Computed values

Zr4Ni2N (Fd-3m, #227)
functional: DFT (r2SCAN)
calculated density: 7.29 g/cm³
E_hull (compound itself excluded from the hull): 37 meV per atom
cohesive energy (E_coh): 6.11 eV per atom
total DOS at the Fermi energy: 0.63 per eV per atom

AcNb4O6 (P4/mmm, #123)
functional: DFT (r2SCAN)
calculated density: 8.11 g/cm³
E_hull (compound itself excluded from the hull): 2 meV per atom
cohesive energy (E_coh): 6.89 eV per atom
total DOS at the Fermi energy: 0.34 per eV per atom

Lu2OsIr3 (P63/mmc, #194)
functional: r²SCAN+rVV10
calculated density: 18.09 g/cm³
E_hull (compound itself excluded from the hull): -2 meV per atom
cohesive energy (E_coh): 7.53 eV per atom
total DOS at the Fermi energy: 0.81 per eV per atom

ScCu17Ag (R3m)
functional: DFT (r2SCAN)
calculated density: 8.43 g/cm³
E_hull (compound itself excluded from the hull): 95 meV per atom
cohesive energy (E_coh): 3.82 eV per atom
total DOS at the Fermi energy: 0.35 per eV per atom

Ni2VGa (Fm-3m)
functional: DFT (r2SCAN)
calculated density: 8.36 g/cm³
E_hull (compound itself excluded from the hull): 15 meV per atom
cohesive energy (E_coh): 4.51 eV per atom
total DOS at the Fermi energy: 0.71 per eV per atom

Y7HgZr8N16 (P-1)
functional: DFT (PBEsol)
calculated density: 7.15 g/cm³
E_hull (compound itself excluded from the hull): 87 meV per atom
total DOS at the Fermi energy: 0.25 per eV per atom

Nb3PN (Cmcm, #63)
functional: DFT (r2SCAN)
calculated density: 7.79 g/cm³
E_hull (compound itself excluded from the hull): 48 meV per atom
cohesive energy (E_coh): 6.54 eV per atom
total DOS at the Fermi energy: 0.42 per eV per atom

mu-Nb7Fe6
functional: DFT (r2SCAN)
calculated density: 8.39 g/cm³
E_hull (compound itself excluded from the hull): 11 meV per atom
cohesive energy (E_coh): 5.62 eV per atom
total DOS at the Fermi energy: 0.72 per eV per atom

LaMgAg (P-62m, #189)
functional: DFT (r2SCAN)
calculated density: 5.70 g/cm³
E_hull (compound itself excluded from the hull): -16 meV per atom
cohesive energy (E_coh): 3.11 eV per atom
total DOS at the Fermi energy: 1.04 per eV per atom

WNiP (P-62m, #189)
functional: DFT (r2SCAN)
calculated density: 12.45 g/cm³
E_hull (compound itself excluded from the hull): 52 meV per atom
cohesive energy (E_coh): 5.69 eV per atom
total DOS at the Fermi energy: 0.80 per eV per atom

Ba2Nb2O7 (P-1, #2), spin-unpolarized
functional: DFT (r2SCAN)
calculated density: 4.47 g/cm³
cohesive energy (E_coh): 6.43 eV per atom

V4W3Mo4 (C2/m)
functional: DFT (r2SCAN)
calculated density: 11.60 g/cm³
E_hull (compound itself excluded from the hull): 15 meV per atom
cohesive energy (E_coh): 6.02 eV per atom
total DOS at the Fermi energy: 0.51 per eV per atom

LiV3O8 (P21/m, #11)
functional: DFT (r2SCAN)
calculated density: 3.55 g/cm³
E_hull (compound itself excluded from the hull): -3 meV per atom
cohesive energy (E_coh): 5.70 eV per atom

Zr2Be3Si (Fmmm)
functional: DFT (r2SCAN)
calculated density: 4.68 g/cm³
E_hull (compound itself excluded from the hull): 28 meV per atom
cohesive energy (E_coh): 5.09 eV per atom
total DOS at the Fermi energy: 0.37 per eV per atom

Ru2NbSi (Fm-3m)
functional: DFT (r2SCAN)
calculated density: 9.44 g/cm³
cohesive energy (E_coh): 6.42 eV per atom
total DOS at the Fermi energy: 0.668 per eV per atom

wurtzite ZnS (P63mc)
functional: r²SCAN+rVV10
calculated density: 4.18 g/cm³
E_hull (compound itself excluded from the hull): -568 meV per atom
cohesive energy (E_coh): 3.35 eV per atom
observed: density = 4.09 g/cm³ (wurtzite 2H, X-ray density); ZnS (zinc blende, F-43m): cohesive energy = 609 kJ/mol, or 3.16 eV per atom

Ba4ThO6 (R-3c, #167)
functional: DFT (r2SCAN)
calculated density: 6.61 g/cm³
E_hull (compound itself excluded from the hull): 79 meV per atom
cohesive energy (E_coh): 5.92 eV per atom

Tm4AsS3 (Cmmm, #65)
functional: r²SCAN+rVV10
calculated density: 8.57 g/cm³
E_hull (compound itself excluded from the hull): 1 meV per atom
total DOS at the Fermi energy: 0.37 per eV per atom

Ge3TeSe2 (Cm, #8)
functional: r²SCAN+rVV10
calculated density: 5.66 g/cm³
E_hull (compound itself excluded from the hull): 55 meV per atom
cohesive energy (E_coh): 3.48 eV per atom

G-phase Ti6Ni16Ge7
functional: DFT-LDA
calculated density: 8.33 g/cm³
E_hull (compound itself excluded from the hull): 26 meV per atom
total DOS at the Fermi energy: 0.62 per eV per atom

Bi2SeS2 (Pnma, #62)
functional: DFT (r2SCAN)
calculated density: 6.88 g/cm³
E_hull (compound itself excluded from the hull): 14 meV per atom
cohesive energy (E_coh): 3.00 eV per atom

cubic perovskite SrNbO3 (Pm-3m)
functional: DFT (r2SCAN)
calculated density: 5.76 g/cm³
E_hull (compound itself excluded from the hull): 4 meV per atom
cohesive energy (E_coh): 6.44 eV per atom
total DOS at the Fermi energy: 0.24 per eV per atom

Zn2InAsTe2 (P3m1, #156)
functional: DFT (r2SCAN)
calculated density: 5.57 g/cm³
E_hull (compound itself excluded from the hull): 9 meV per atom
cohesive energy (E_coh): 2.62 eV per atom

ThNbN3 (Cmcm, #63)
functional: DFT (r2SCAN)
calculated density: 8.13 g/cm³
E_hull (compound itself excluded from the hull): 48 meV per atom
cohesive energy (E_coh): 6.90 eV per atom

Sc2CuGe (P21/m, #11)
functional: DFT (r2SCAN)
calculated density: 5.10 g/cm³
E_hull (compound itself excluded from the hull): 67 meV per atom
cohesive energy (E_coh): 4.58 eV per atom
total DOS at the Fermi energy: 0.60 per eV per atom

ordered Sc0.5Ga0.5N (Pna21, #33)
functional: DFT (r2SCAN)
calculated density: 4.64 g/cm³
E_hull (compound itself excluded from the hull): 188 meV per atom
cohesive energy (E_coh): 5.34 eV per atom

YZrSb (I4/mmm, #139)
functional: r²SCAN+rVV10
calculated density: 6.65 g/cm³
E_hull (compound itself excluded from the hull): 14 meV per atom
cohesive energy (E_coh): 5.33 eV per atom
total DOS at the Fermi energy: 0.93 per eV per atom

ZrTaC2 (I41/amd)
functional: r²SCAN+rVV10
calculated density: 10.32 g/cm³
E_hull (compound itself excluded from the hull): 31 meV per atom
cohesive energy (E_coh): 8.33 eV per atom
total DOS at the Fermi energy: 0.28 per eV per atom

Sr3AlSb3 (Cmce, #64)
functional: DFT-LDA
calculated density: 4.83 g/cm³
E_hull (compound itself excluded from the hull): -8 meV per atom
observed: density = 4.68 g/cm³ (orthorhombic, experimental)

BaAl2O4 (P212121)
functional: DFT (r2SCAN)
calculated density: 4.07 g/cm³
E_hull (compound itself excluded from the hull): -22 meV per atom
cohesive energy (E_coh): 6.27 eV per atom
observed: BaAl2O4 (P63): density = 3.99 g/cm³

Y4MgAg3 (Pmmm)
functional: DFT (r2SCAN)
calculated density: 5.93 g/cm³
E_hull (compound itself excluded from the hull): 13 meV per atom
cohesive energy (E_coh): 3.62 eV per atom
total DOS at the Fermi energy: 0.70 per eV per atom

Ce2Ni2In (P4/mbm)
functional: DFT (r2SCAN)
calculated density: 8.38 g/cm³
E_hull (compound itself excluded from the hull): -6 meV per atom
cohesive energy (E_coh): 4.38 eV per atom
total DOS at the Fermi energy: 1.32 per eV per atom